Calculated properties

m-HfO2, La–W complex (La_Hf–W_Hf), charge +2, spin 1/2, about C1 symmetry, nucleus: Hf with 7 O at 2.01 to 2.56 Å, 2.56 Å from the atom with the most spin by HSE (remark: the isotropic part lacks core polarization) => isotropic ¹⁷⁷Hf hyperfine coupling a -20.4 MHz, axial ¹⁷⁷Hf hyperfine coupling b (A∥ = a + 2b) -0.89 MHz